Computed values

Within HSE06, tetragonal AuCd2InTe4 (space group I-42m) is found to have a theoretical least direct gap of 0.76 eV.
rhombohedral Ce2N2Pb2Se3 (space group R-3m) (temperature: 600, bands: hse06, carriers: electrons, doping: 19) was studied in perturbation theory (r2SCAN), where its electronic permittivity, as AMSET was given it equals 14.1.
Within r2SCAN+U, monoclinic MoO4Pb2 (space group P2_1/c) is found to have a shear modulus of 30 GPa and a Young's modulus of 76 GPa.
the monoclinic ordered HgGeAs0.5P1.5 (001) surface (space group C2) was studied in r2SCAN, where its surface energy equals 0.57 J/m².
Within r2SCAN, tetragonal Au2Sn2Sr (space group I4/mmm) is found to have a volume of 25.6 Å³ per atom.
Within r2SCAN, Cu4Hg2Zn (space group R-3) is found to have a volume of 14.7 Å³ per atom.
Within r2SCAN, rhombohedral In2Se6Sr5 (space group R-3m) is found to have a density of 4.80 g/cm³, an energy above competing phases of 24 meV/atom and a cohesive energy of 4.14 eV/atom.
the rhombohedral Ga2Li4Ni (0001) surface (space group R-3m) (no spin) was studied in r2SCAN, where its surface energy equals 0.59 J/m².
Within r2SCAN, hexagonal ordered Ga0.25Al0.75As (space group P6_3mc) is found to have a shear modulus of 44 GPa and a Young's modulus of 111 GPa.
Within Meep, on r2SCAN, cubic Ba4Nb4O24Pb3Ti4 (space group P-43m) (gap: HSE06, wavelength: 248, period: 100, width: 27, height: 150) is found to have a wire-grid extinction ratio at 248 nm of 48.7 dB and a wire-grid transmittance at 248 nm of 50 %.
monoclinic ordered Bi2Se2.5S0.5 (space group P2_1/m) was studied in r2SCAN+rVV10, where its theoretical least direct gap equals 1.31 eV.
Within PBEsol, the cubic AlBe2Ir (110) surface (space group Fm-3m) is found to have a surface energy of 1.63 J/m².
Within r2SCAN+rVV10, cubic Ge2K2O3 (space group I2_13) is found to have a volume of 17.9 Å³ per atom.
Heusler-type trimanganese silicide was studied in r2SCAN, where its shear modulus equals 83 GPa and its Young's modulus equals 217 GPa.
monoclinic Gd2MoO6 was studied in r2SCAN (remark: the magnetic order is undecided), where its magnetic moment equals 0.00 μB per atom.
orthorhombic BaCd4Mg2 (space group Pnma) was studied in r2SCAN, where its ratio of the second-greatest to the greatest of the three principal plasma energies equals 0.93, its share of sunlight that a flat surface absorbs equals 30 %, its transmittance of daylight through a film 10 nm thick equals 19 %, its plasmonic quality −ε1/ε2 at 350 nm equals 1.38, its reflectance at 350 nm equals 70 % and its contrast of the reflectance between polarisations at 350 nm equals 9 points.
Within r2SCAN, Ru3OsSi4 (space group R3) is found to have a density of 9.58 g/cm³, an energy above competing phases of -2 meV/atom and a cohesive energy of 6.30 eV/atom.
monoclinic BiGeO4 (space group P2/c) was studied in r2SCAN+rVV10, where its spin polarisation of the current, negative for the minority spin equals 0.00 %, its root-mean-square Fermi velocity equals 3.19 10⁵ m/s, its lowest plasma frequency of any direction equals 1.93 eV, its resistivity times mean free path equals 32.8 10⁻¹⁶ Ω m², its resistivity times mean free path, along the best axis equals 25.0 10⁻¹⁶ Ω m² and its resistivity times mean free path, along the worst axis equals 44.0 10⁻¹⁶ Ω m².
C15 Laves phase TaV2 (spin-orbit: if heavy) was studied in Eliashberg theory (on r2SCAN's linear response, with PBEsol's spin-orbit correction), where its superconducting temperature by isotropic Eliashberg theory in r2SCAN, with any correction for spin-orbit coupling equals 10.0 K, its superconducting temperature by anisotropic Eliashberg theory in r2SCAN, with any correction for spin-orbit coupling equals 12.5 K, its electron-phonon coupling λ equals 0.89, its logarithmic mean energy of the phonons that couple equals 18.8 meV, its Sommerfeld coefficient γ in r2SCAN, with any correction for spin-orbit coupling equals 22.77 mJ/(mol K²) and its London penetration depth without defects in r2SCAN, with any correction for spin-orbit coupling equals 91 nm.
hexagonal C3InNb2Sc2 (space group P6_3/mmc) was studied in PBEsol, where its magnetic moment equals 0.00 μB per atom.
L12 FePt3 (space group Pm-3m) (double counting: fixed, bands: r2scan, kelvin: 600) was studied in r2SCAN+DMFT at 600 K with a fixed double counting (remark: with mostly assumed scattering), where its paramagnet's power factor at 600 K by DMFT equals 4.3 μW/(cm K²) and its paramagnet's electronic thermal conductivity at 600 K by DMFT equals 36.3 W/(m K).
Within linear response in r2SCAN, hexagonal B12MoNb4Sc (space group P6/mmm) (spin-orbit: if heavy) is found to have an electron-phonon coupling λ of 1.52.
Within r2SCAN, the rhombohedral O3SnZr (10-11) surface (space group R3m) (remark: may be polar) is found to have a surface energy of 0.86 J/m².
Within r2SCAN, Li3Mn5Te8 (space group P-4m2) is found to have a density of 4.45 g/cm³, an energy above competing phases of 109 meV/atom, a cohesive energy of 3.05 eV/atom and a states at Fermi level of 0.38 per eV per atom.